Computed values

* Ba2MgTi3O9 (P4/mmm): r²SCAN+rVV10 computed band gap 2.19 eV
* RbLuSe2 (R-3m): HSE06 computed band gap 2.82 eV
* In2TeSe2 (I41md, #109): HSE06 computed band gap 2.19 eV
* Na2Te2O5 (C2/c, #15): HSE06 computed band gap 4.24 eV